Relaxed structures from a DFT study of Au on Si's site next to Te on Si's site in Si (Fd-3m)

They can include metastable forms and reference structures, such as a clean host or a free molecule. Learned potentials proposed many of the starting structures, and made any amorphous part.

A periodic cell (AuSi254Te, charge +1), relaxed in HSE06:
256
Lattice="-10.8781 10.8781 10.8781 10.8781 -10.8781 10.8781 10.8781 10.8781 -10.8781" pbc="T T T"
Si 8.165 10.873 -8.163
Si 9.524 6.803 -6.8
Si 9.524 12.229 -6.8
Si 6.798 14.926 -6.776
Si 8.149 8.156 -5.451
Si 10.884 5.443 -5.44
Si 5.439 10.873 -5.44
Si 10.88 10.872 -5.443
Si 8.167 13.577 -5.431
Si 5.42 16.252 -5.409
Si 4.081 4.084 -4.075
Si 9.523 4.087 -4.076
Si 14.965 4.08 -4.074
Si 6.795 6.8 -4.082
Si 12.24 6.802 -4.078
Si 4.079 9.515 -4.08
Si 9.498 9.521 -4.099
Si 6.796 12.228 -4.076
Si 4.077 14.911 -4.045
Si 10.841 8.151 -2.75
Si 16.316 2.733 -2.696
Si 2.716 5.44 -2.714
Si 8.151 5.438 -2.724
Si 13.593 5.43 -2.719
Si 5.436 8.156 -2.72
Si 2.723 10.873 -2.72
Si 8.151 10.872 -2.72
Si 5.44 13.569 -2.697
Si 1.357 4.08 -1.356
Si 6.796 4.071 -1.369
Si 12.236 4.07 -1.356
Si 4.08 6.797 -1.359
Si 9.503 6.797 -1.363
Si 1.37 9.517 -1.36
Si 6.793 9.515 -1.358
Si 12.169 9.55 -1.414
Si 9.501 12.249 -1.369
Si 1.362 14.96 -1.362
Si 4.08 12.222 -1.345
Si 13.434 8.064 -0.138
Si 16.32 -0.004 0.002
Si 2.722 2.712 -0.01
Si 8.15 2.712 -0.006
Si 13.59 2.697 -0.005
Si -0.002 5.44 0.014
Si 5.438 5.432 -0.005
Si 10.852 5.42 -0.012
Si 2.725 8.157 0.002
Si 8.147 8.155 0
Si 0.023 10.886 -0.005
Si 5.439 10.87 0.01
Si 10.843 10.887 -0.001
Si 2.728 13.603 -0.003
Si 0.009 16.326 -0.006
Si 14.961 -1.36 1.366
Si 12.228 1.346 1.361
Si 1.368 1.352 1.354
Si 6.792 1.352 1.354
Si 17.678 1.353 1.363
Si 14.937 4.044 1.368
Si -1.341 4.062 1.37
Si 4.08 4.072 1.353
Si 9.502 4.064 1.362
Si 1.367 6.799 1.363
Si 6.794 6.793 1.36
Si 12.192 6.761 1.381
Si -1.323 9.54 1.368
Si 4.081 9.516 1.366
Si 9.496 9.522 1.361
Si 1.375 12.249 1.361
Si 6.794 12.245 1.358
Si -1.344 14.975 1.362
Si 4.085 14.965 1.356
Si 1.368 17.684 1.354
Si -1.351 20.396 1.353
Si 5.435 -2.715 2.715
Si 10.871 -2.719 2.72
Si 16.316 -2.719 2.721
Si 2.724 -0.004 2.716
Si 8.14 -0.019 2.714
Si 13.593 -0.007 2.722
Si 0.016 2.705 2.725
Si 5.439 2.715 2.715
Si 10.833 2.67 2.716
Si 16.318 2.704 2.727
Si 13.5 5.325 2.714
Si 2.726 5.434 2.715
Si 8.152 5.434 2.719
Si 0.016 8.159 2.727
Si 5.439 8.16 2.721
Si 10.852 8.16 2.715
Si 2.727 10.883 2.722
Si 8.148 10.889 2.724
Si -2.604 10.976 2.714
Si 0.05 13.644 2.716
Si 5.439 13.605 2.72
Si -2.714 16.324 2.719
Si 2.739 16.336 2.714
Si 0.005 19.037 2.715
Si -2.68 5.4 2.776
Si 4.09 -4.072 4.08
Si 9.515 -4.078 4.082
Si 14.952 -4.075 4.084
Si 1.364 -1.361 4.076
Si 6.792 -1.37 4.08
Si 12.233 -1.364 4.081
Si 17.675 -1.36 4.073
Si 9.488 1.327 4.082
Si 14.951 1.35 4.083
Si 4.082 1.356 4.076
Si 12.166 4.006 4.089
Si 1.37 4.074 4.078
Si 6.795 4.074 4.078
Si 14.886 6.568 4.058
Si -1.327 6.8 4.102
Si 4.08 6.801 4.073
Si 9.508 6.792 4.084
Si 1.371 9.525 4.083
Si 6.795 9.525 4.084
Si 12.22 9.487 4.096
Si -3.847 9.589 4.056
Si 4.085 12.244 4.081
Si 9.51 12.243 4.084
Si -1.286 12.31 4.089
Si -4.072 14.969 4.083
Si 1.393 14.988 4.082
Si 5.441 -5.435 5.444
Si 16.313 -5.435 5.438
Si 2.721 -2.721 5.437
Si 8.156 -2.721 5.444
Si 13.589 -2.719 5.447
Si 5.441 -0.001 5.437
Si 10.873 -0.008 5.442
Si 2.727 2.718 5.435
Si 8.155 2.714 5.438
Si 13.59 2.704 5.444
Si 0.022 5.431 5.447
Si 5.443 5.449 5.427
Si 10.868 5.429 5.438
Si 2.726 8.16 5.438
Si 8.156 8.164 5.439
Si 0.016 10.886 5.444
Si 5.439 10.888 5.448
Si 10.871 10.882 5.446
Si -2.709 13.608 5.437
Si 2.728 13.604 5.442
Si 10.871 -5.434 5.451
Si -2.653 8.178 5.469
Si 9.513 -6.793 6.815
Si 6.801 -4.081 6.807
Si 12.228 -4.078 6.813
Si 4.077 -1.357 6.793
Si 9.519 -1.367 6.804
Si 12.234 1.348 6.802
Si 1.353 1.367 6.79
Si 6.796 1.358 6.8
Si -1.36 4.08 6.794
Si 4.077 4.1 6.779
Si 9.511 4.076 6.802
Si -4.084 6.804 6.762
Si 1.371 6.803 6.803
Si 6.798 6.803 6.796
Si 12.248 6.79 6.777
Si -1.313 9.522 6.833
Si 4.083 9.519 6.798
Si 9.515 9.518 6.803
Si -4.07 12.227 6.776
Si 1.372 12.243 6.802
Si 6.798 12.249 6.813
Si 2.715 0.005 8.142
Si 5.447 2.757 8.128
Si -2.728 5.448 8.137
Si -5.431 8.151 8.142
Si 10.889 8.157 8.144
Si -5.436 13.587 8.143
Si 10.878 -8.158 8.162
Si 8.15 -5.43 8.185
Si 5.434 -2.714 8.157
Si 10.866 -2.718 8.182
Si 8.169 0.006 8.159
Si -0.003 2.724 8.157
Si 10.882 2.721 8.156
Si 2.727 5.447 8.158
Si 8.161 5.447 8.154
Si 13.601 5.434 8.152
Si 0.029 8.158 8.181
Si 5.442 8.162 8.158
Si -2.714 10.875 8.152
Si 2.725 10.875 8.159
Si 8.158 10.883 8.164
Si -0.001 13.595 8.156
Si 9.518 -9.515 9.522
Si 4.097 -4.097 9.515
Si 6.817 -1.377 9.515
Si 4.049 1.429 9.465
Si 9.528 1.362 9.522
Si -4.082 4.086 9.507
Si 1.349 4.097 9.509
Si 6.801 4.095 9.515
Si -6.797 6.8 9.505
Si -1.366 6.803 9.507
Si 4.083 6.805 9.52
Si 9.527 6.802 9.51
Si -4.08 9.518 9.505
Si 1.377 9.519 9.533
Si 6.801 9.518 9.519
Si -6.798 12.228 9.499
Si -1.361 12.236 9.516
Si 4.082 12.229 9.519
Si 6.793 -6.778 9.557
Si 9.5 -4.073 9.556
Si 5.535 0.165 10.74
Si 8.158 -8.156 10.892
Si -2.73 2.731 10.875
Si 8.178 2.747 10.866
Si 2.711 2.755 10.877
Si -5.439 5.444 10.869
Si -0.011 5.45 10.874
Si 5.444 5.451 10.878
Si -8.154 8.161 10.867
Si -2.724 8.159 10.869
Si 2.728 8.16 10.888
Si 8.166 8.16 10.873
Si -10.87 10.876 10.868
Si -5.441 10.874 10.867
Si -0.004 10.87 10.875
Si 5.423 -5.416 10.956
Si 8.138 -2.702 10.955
Te 4.032 -1.312 12.21
Si 1.286 1.434 12.207
Si -1.387 4.107 12.232
Si 4.076 4.102 12.239
Si -4.088 6.808 12.231
Si 1.353 6.804 12.236
Si 6.805 6.805 12.239
Si -6.799 9.519 12.23
Si -1.366 9.513 12.234
Si 6.847 -4.125 12.338
Si 6.837 1.406 12.259
Si 5.438 2.746 13.593
Si -0.044 2.764 13.608
Si -2.736 5.457 13.6
Si 2.71 5.45 13.602
Si 2.552 0.168 13.694
Au 5.57 -2.852 13.942
Si 4.111 1.378 14.974
Si -4.08 4.084 14.96
Si 1.355 4.088 14.962
Si 2.763 -2.764 16.265
Si 5.484 -0.044 16.264
Si -2.724 2.728 16.329
Si 2.717 2.728 16.324
Si 4.104 -1.384 17.63
Si 1.363 1.357 17.677
Si 2.738 -0.018 19.003
Si 1.37 -1.36 20.378

A periodic cell (AuSi254Te, net moment 1 μB), relaxed in HSE06:
256
Lattice="-10.8781 10.8781 10.8781 10.8781 -10.8781 10.8781 10.8781 10.8781 -10.8781" pbc="T T T"
Si 9.519 9.517 -9.519
Si 10.879 8.159 -8.159
Si 9.517 6.801 -6.801
Si 14.955 6.798 -6.798
Si 8.134 8.16 -5.466
Si 5.441 5.447 -5.431
Si 16.311 5.437 -5.437
Si 13.592 8.157 -5.442
Si 5.439 10.874 -5.439
Si 8.159 13.595 -5.439
Si 5.446 16.302 -5.422
Si 4.083 4.1 -4.058
Si 9.524 4.083 -4.076
Si 6.807 6.8 -4.075
Si 12.227 6.802 -4.083
Si 4.083 9.514 -4.076
Si 9.485 9.515 -4.118
Si 6.797 12.236 -4.079
Si 4.075 14.944 -4.069
Si 10.85 8.187 -2.766
Si 5.441 2.727 -2.711
Si 16.311 2.722 -2.722
Si 8.176 5.449 -2.71
Si 13.584 5.413 -2.745
Si 2.718 5.452 -2.707
Si 5.446 8.159 -2.717
Si 2.723 10.863 -2.705
Si 8.161 10.878 -2.726
Si 5.441 13.593 -2.715
Si 2.719 16.314 -2.717
Si 4.08 1.363 -1.356
Si 9.517 1.357 -1.358
Si 14.955 1.36 -1.36
Si 20.395 1.357 -1.359
Si 1.358 4.08 -1.36
Si 6.807 4.083 -1.358
Si 12.227 4.076 -1.356
Si 17.669 4.077 -1.354
Si 4.085 6.804 -1.354
Si 9.551 6.804 -1.355
Si 14.923 6.758 -1.4
Si 1.36 9.509 -1.355
Si 6.809 9.517 -1.36
Si 4.083 12.232 -1.355
Si 1.361 14.954 -1.358
Si 6.793 14.961 -1.357
Si 4.075 17.676 -1.356
Au 13.294 8 -0.16
Si 10.889 10.86 -0.054
Si -0.001 0 0.001
Si 10.879 -0.001 0.001
Si 2.719 2.723 0.001
Si 8.134 2.692 0.002
Si 13.592 2.716 -0.002
Si 19.033 2.715 -0.003
Si 5.446 5.441 0.001
Si 10.85 5.392 0.028
Si 16.28 5.438 -0.015
Si 2.723 8.16 0.001
Si 8.172 8.152 -0.006
Si 0.004 10.878 -0.001
Si 5.447 10.874 0
Si 2.723 13.595 0
Si 0.011 16.328 -0.002
Si 5.435 16.319 0.002
Si 2.717 19.037 0.001
Si 9.555 9.5 1.342
Si 9.519 -1.361 1.359
Si 6.783 1.343 1.359
Si 1.36 1.361 1.358
Si 12.235 1.358 1.363
Si 17.677 1.354 1.358
Si 9.485 4.04 1.357
Si 4.083 4.083 1.356
Si 14.952 4.066 1.368
Si 12.219 6.642 1.43
Si 1.36 6.804 1.351
Si 6.809 6.799 1.359
Si -1.352 9.518 1.36
Si 4.085 9.516 1.358
Si 1.363 12.236 1.359
Si 6.81 12.231 1.36
Si -1.341 14.977 1.363
Si 4.083 14.953 1.361
Si 1.365 17.679 1.362
Si 10.877 -2.719 2.72
Si 2.717 0 2.718
Si 8.157 -0.005 2.718
Si 13.595 -0.002 2.72
Si 19.035 -0.002 2.715
Si -0.001 2.722 2.714
Si 5.439 2.719 2.716
Si 10.872 2.711 2.724
Si 16.315 2.709 2.718
Si -2.716 5.429 2.723
Si 8.161 5.433 2.72
Si 2.723 5.453 2.704
Si 10.89 8.105 2.701
Si 0.004 8.157 2.72
Si 5.447 8.159 2.716
Si -2.701 10.881 2.723
Si 2.723 10.871 2.713
Si 8.182 10.861 2.702
Si 0.006 13.599 2.717
Si 5.445 13.591 2.718
Si -2.717 16.324 2.716
Si 2.723 16.314 2.719
Si 13.58 5.358 2.776
Si 9.517 -4.079 4.077
Si 14.958 -4.076 4.083
Si 1.357 -1.357 4.078
Si 6.799 -1.362 4.074
Si 12.238 -1.362 4.08
Si 17.661 -1.36 4.062
Si -1.362 1.361 4.072
Si 4.077 1.364 4.072
Si 9.516 1.352 4.081
Si 14.956 1.352 4.084
Si 12.234 4.025 4.132
Si 1.359 4.103 4.052
Si 6.798 4.08 4.078
Si 17.673 4.071 4.078
Si -1.358 6.799 4.078
Si 4.083 6.803 4.073
Si 9.512 6.798 4.09
Si 14.93 6.76 4.108
Si -4.025 9.543 4.141
Si 1.363 9.517 4.078
Si 6.81 9.518 4.073
Si 12.211 9.482 4.091
Si -1.351 12.245 4.086
Si 4.082 12.228 4.07
Si 9.516 12.233 4.075
Si -4.072 14.97 4.088
Si 1.361 14.956 4.078
Si 6.796 14.957 4.08
Si 10.872 -5.437 5.441
Si 8.154 -2.723 5.435
Si 13.597 -2.719 5.443
Si -0.006 0.005 5.431
Si 5.437 -0.002 5.429
Si 10.877 -0.005 5.442
Si 8.159 2.719 5.437
Si 2.718 2.754 5.4
Si 0.001 5.441 5.435
Si 5.441 5.444 5.435
Si 10.874 5.431 5.443
Si 2.723 8.158 5.437
Si 8.152 8.154 5.445
Si 0.006 10.875 5.441
Si 5.445 10.876 5.432
Si 10.871 10.878 5.443
Si -2.716 13.602 5.444
Si 2.719 13.581 5.423
Si 8.157 13.596 5.437
Si 0.001 16.318 5.434
Si 13.596 2.68 5.473
Si -2.688 8.151 5.474
Si -5.438 10.882 5.466
Si 1.356 1.412 6.744
Si 9.511 -6.798 6.8
Si 6.791 -4.073 6.797
Si 12.236 -4.079 6.8
Si 4.073 -1.352 6.786
Si 9.518 -1.367 6.794
Si 12.237 1.333 6.823
Si 6.795 1.359 6.791
Si -1.363 4.084 6.796
Si 4.075 4.089 6.786
Si 9.516 4.076 6.803
Si -4.078 6.797 6.809
Si 1.361 6.801 6.796
Si 6.793 6.801 6.803
Si 12.232 6.791 6.803
Si -6.801 9.518 6.815
Si -1.34 9.521 6.819
Si 4.083 9.519 6.795
Si 9.511 9.515 6.802
Si -4.072 12.246 6.811
Si 1.361 12.236 6.798
Si 6.796 12.239 6.799
Si 4.068 14.939 6.781
Si 8.162 0.003 8.148
Si 2.701 0.056 8.078
Si 5.446 2.736 8.144
Si 10.872 -8.156 8.161
Si 8.144 -5.439 8.159
Si 5.401 -2.735 8.158
Si 10.875 -2.721 8.16
Si -0.004 2.723 8.15
Si 10.879 2.716 8.161
Si -2.718 5.438 8.164
Si 2.719 5.441 8.156
Si 8.16 5.444 8.157
Si -5.439 8.155 8.167
Si 0.011 8.156 8.169
Si 5.435 8.16 8.16
Si 10.878 8.161 8.159
Si -8.162 10.883 8.166
Si -2.717 10.875 8.166
Si 2.723 10.877 8.155
Si 8.155 10.879 8.159
Si 0.001 13.593 8.16
Si 1.34 -1.289 9.361
Si 9.513 -4.084 9.514
Si 6.807 -1.385 9.49
Si -1.367 1.37 9.517
Si 4.052 1.388 9.48
Si 9.52 1.358 9.519
Si 1.354 4.083 9.511
Si 6.8 4.089 9.516
Si -1.359 6.799 9.521
Si 4.075 6.802 9.517
Si 9.52 6.801 9.519
Si -9.52 9.519 9.521
Si -4.08 9.516 9.523
Si 1.365 9.521 9.521
Si 6.797 9.518 9.518
Si 5.577 0.149 10.782
Si 10.875 -5.438 10.877
Si 8.164 -2.717 10.881
Si -2.727 2.725 10.874
Si 2.722 2.735 10.878
Si 8.19 2.754 10.871
Si 0 5.439 10.881
Si 5.44 5.447 10.875
Si -2.719 8.157 10.881
Si 2.717 8.159 10.879
Si 8.159 8.161 10.876
Si -5.45 10.868 10.88
Si 5.436 10.878 10.876
Si 9.518 -6.804 12.231
Si 6.807 -4.108 12.213
Si 1.332 1.371 12.201
Si -1.367 4.082 12.235
Si 4.077 4.095 12.238
Si -4.081 6.798 12.238
Si 1.358 6.801 12.239
Si 6.798 6.803 12.236
Si -6.805 9.513 12.239
Si 4.073 9.52 12.233
Te 4.1 -1.341 12.258
Si 6.853 1.421 12.263
Si -0.007 2.724 13.598
Si 5.44 2.746 13.602
Si -2.723 5.439 13.599
Si 2.716 5.446 13.603
Si -5.442 8.156 13.598
Si 5.428 8.16 13.587
Si 5.577 -2.816 13.747
Si 2.624 0.143 13.741
Si 4.103 1.419 15.017
Si 1.356 4.084 14.958
Si 2.722 -2.72 16.333
Si 2.711 2.754 16.352
Si 1.356 1.36 17.682

A periodic cell (AuSi254Te, charge -1), relaxed in HSE06:
256
Lattice="-10.8781 10.8781 10.8781 10.8781 -10.8781 10.8781 10.8781 10.8781 -10.8781" pbc="T T T"
Si 9.518 9.518 -9.516
Si 10.881 8.161 -8.157
Si 8.158 10.881 -8.16
Si 9.519 6.8 -6.801
Si 8.143 8.16 -5.458
Si 5.441 5.442 -5.441
Si 8.159 13.595 -5.441
Si 5.435 16.287 -5.41
Si 4.085 4.109 -4.05
Si 6.799 6.8 -4.081
Si 12.236 6.793 -4.078
Si 4.079 9.521 -4.079
Si 9.498 9.512 -4.105
Si 6.798 12.236 -4.08
Si 4.085 14.932 -4.059
Si 10.849 8.162 -2.75
Si 5.441 2.718 -2.716
Si 16.316 2.726 -2.717
Si 8.157 5.437 -2.722
Si 13.607 5.412 -2.746
Si 2.716 5.456 -2.702
Si 5.439 8.159 -2.72
Si 8.155 10.873 -2.729
Si 5.438 13.579 -2.704
Si 2.725 16.308 -2.716
Si 4.08 1.361 -1.355
Si 9.519 1.358 -1.359
Si 14.956 1.365 -1.36
Si 20.391 1.361 -1.353
Si 1.358 4.084 -1.353
Si 6.799 4.077 -1.358
Si 12.236 4.08 -1.366
Si 9.521 6.792 -1.367
Si 14.921 6.78 -1.379
Si 6.8 9.517 -1.36
Si 12.231 9.469 -1.39
Si 4.077 12.227 -1.35
Si 9.513 12.238 -1.368
Si 1.361 14.957 -1.359
Si 6.797 14.956 -1.36
Si 1.358 20.395 -1.355
Si 4.08 6.809 -1.35
Si 13.548 8.106 -0.053
Si -0.001 0 0.003
Si 10.881 0.001 0.002
Si 16.314 0.006 0.003
Si 2.719 2.72 0.003
Si 8.143 2.701 0.001
Si 13.599 2.728 -0.001
Si 5.439 5.439 0.001
Si 10.849 5.408 0.004
Si 2.714 8.162 0.003
Si 8.16 8.152 -0.007
Si 10.869 10.844 -0.037
Si 5.438 10.871 0.003
Si 2.718 13.594 0.002
Si 8.155 13.596 -0.002
Si 0.018 16.332 0.001
Si 12.23 6.769 1.31
Si 4.081 -1.361 1.362
Si 9.518 -1.358 1.359
Si 14.959 -1.357 1.358
Si 1.371 1.349 1.362
Si 6.789 1.349 1.362
Si 12.241 1.365 1.357
Si 17.677 1.365 1.361
Si -1.338 4.057 1.364
Si 4.079 4.08 1.362
Si 9.498 4.054 1.353
Si 14.961 4.09 1.356
Si 1.355 6.799 1.361
Si 6.8 6.798 1.359
Si 4.077 9.517 1.358
Si 9.511 9.519 1.36
Si 1.355 12.235 1.357
Si 6.794 12.239 1.359
Si -1.335 14.977 1.354
Si 4.077 14.958 1.36
Si 1.37 17.686 1.362
Si 5.436 -2.716 2.725
Si 10.878 -2.717 2.72
Si 2.725 -0.006 2.724
Si 8.158 -0.001 2.722
Si 13.603 0.004 2.714
Si 0.015 2.704 2.719
Si 5.437 2.716 2.721
Si 10.88 2.721 2.718
Si 16.318 2.727 2.719
Si -2.693 5.412 2.71
Si 2.717 5.439 2.718
Si 8.155 5.43 2.714
Si 13.605 5.457 2.712
Si 10.869 8.121 2.685
Si -0.008 8.158 2.718
Si 5.438 8.161 2.713
Si 2.715 10.872 2.714
Si 8.149 10.876 2.717
Si -0.002 13.596 2.719
Si 5.436 13.598 2.72
Si -2.71 16.32 2.714
Si 2.721 16.318 2.722
Si 4.078 -4.079 4.084
Si 9.513 -4.073 4.081
Si 14.959 -4.075 4.08
Si 1.363 -1.362 4.084
Si 6.799 -1.358 4.084
Si 12.249 -1.357 4.068
Si 17.668 -1.358 4.069
Si -1.355 1.357 4.081
Si 4.082 1.357 4.084
Si 9.523 1.361 4.076
Si 14.96 1.365 4.076
Si -4.073 4.08 4.081
Si 1.363 4.075 4.081
Si 6.798 4.079 4.077
Si 12.25 4.087 4.067
Si -1.361 6.793 4.081
Si 4.077 6.808 4.069
Si 9.513 6.79 4.079
Si -4.05 9.469 4.086
Si 1.355 9.516 4.076
Si 6.794 9.517 4.081
Si -1.367 12.226 4.067
Si 4.076 12.227 4.068
Si 9.499 12.239 4.081
Si -4.071 14.963 4.079
Si 1.358 14.953 4.076
Si 12.11 9.426 4.207
Si 5.438 -5.437 5.446
Si 10.871 -5.431 5.446
Si 2.72 -2.72 5.447
Si 8.156 -2.719 5.446
Si 13.597 -2.717 5.439
Si 0.001 -0.001 5.441
Si 5.44 -0.001 5.447
Si 10.893 -0.001 5.424
Si 16.315 0.001 5.436
Si 2.72 2.718 5.441
Si 8.159 2.718 5.436
Si 13.599 2.721 5.438
Si 0.003 5.439 5.437
Si 10.883 5.433 5.434
Si 5.438 5.454 5.421
Si 13.632 8.121 5.448
Si 2.718 8.161 5.436
Si 8.155 8.157 5.437
Si -5.402 10.844 5.448
Si -0.002 10.877 5.438
Si 5.436 10.879 5.439
Si -2.714 13.593 5.434
Si 2.72 13.582 5.424
Si 0.001 16.317 5.436
Si -2.69 8.162 5.468
Si 10.828 10.896 5.489
Si 9.512 -6.792 6.805
Si 6.787 -4.068 6.812
Si 12.236 -4.073 6.804
Si 4.083 -1.363 6.809
Si 9.54 -1.355 6.776
Si 1.372 1.347 6.806
Si 6.805 1.362 6.8
Si 12.241 1.361 6.794
Si -1.358 4.077 6.798
Si 4.085 4.099 6.774
Si 9.521 4.078 6.796
Si -4.072 6.792 6.796
Si 1.361 6.8 6.798
Si 6.797 6.799 6.797
Si 12.238 6.79 6.804
Si -6.799 9.519 6.805
Si -1.335 9.512 6.819
Si 4.077 9.518 6.799
Si 9.489 9.512 6.828
Si -4.071 12.238 6.804
Si 1.358 12.235 6.794
Si 6.792 12.239 6.804
Si 4.075 14.935 6.776
Si -1.359 14.955 6.797
Si 8.185 -0.01 8.132
Si 5.435 2.748 8.128
Si 2.725 5.442 8.149
Si 10.871 -8.152 8.167
Si 8.151 -5.432 8.166
Si 5.434 -2.714 8.186
Si 10.872 -2.719 8.161
Si 2.727 -0.007 8.177
Si 13.595 -0.001 8.159
Si 0.005 2.715 8.153
Si 10.881 2.718 8.158
Si -2.717 5.437 8.16
Si 8.161 5.441 8.156
Si -5.432 8.152 8.157
Si 0.018 8.16 8.174
Si 5.438 8.159 8.158
Si 10.88 8.157 8.162
Si -8.156 10.876 8.168
Si -2.71 10.873 8.162
Si 2.721 10.881 8.159
Si 8.141 10.881 8.176
Si 0.001 13.595 8.158
Si 6.787 -6.786 9.53
Si 9.505 -4.068 9.529
Si 12.233 -1.358 9.518
Si 6.818 -1.323 9.499
Si 4.129 1.366 9.489
Si 9.517 1.362 9.512
Si 1.36 4.085 9.51
Si 6.806 4.076 9.511
Si -6.798 6.798 9.517
Si -1.358 6.8 9.518
Si 4.08 6.797 9.518
Si 9.52 6.799 9.52
Si -4.079 9.517 9.517
Si 1.37 9.52 9.527
Si 6.788 9.517 9.529
Si 5.491 0.047 10.827
Si 2.754 2.729 10.841
Si 8.156 -8.152 10.879
Si 5.434 -5.412 10.883
Si 10.872 -5.437 10.879
Si 8.132 -2.715 10.883
Si 10.87 -0.001 10.877
Si 8.189 2.748 10.882
Si -5.44 5.439 10.878
Si 0.002 5.442 10.876
Si 5.446 5.437 10.871
Si -8.152 8.161 10.879
Si -2.719 8.159 10.878
Si 2.726 8.16 10.881
Si 8.159 8.159 10.879
Si -5.442 10.871 10.879
Au 4.294 -1.578 12.021
Si 1.232 1.487 12.146
Si 9.508 -1.363 12.234
Si 6.828 1.366 12.188
Si -1.389 4.109 12.232
Si 4.079 4.086 12.238
Si -4.09 6.809 12.237
Si 1.358 6.803 12.237
Si 6.799 6.797 12.237
Si 6.818 -4.098 12.275
Si 5.491 -2.771 13.646
Te 2.732 -0.014 13.585
Si 8.141 -0.007 13.591
Si 5.476 2.729 13.563
Si -0.05 2.769 13.616
Si 2.722 5.448 13.595
Si -2.737 5.456 13.601
Si 5.436 8.16 13.591
Si 4.129 -4.109 14.964
Si -4.086 4.084 14.959
Si 1.358 4.099 14.959
Si 4.172 1.487 15.085
Si -2.728 2.726 16.324
Si 2.701 2.769 16.367
Si 1.358 1.361 17.696
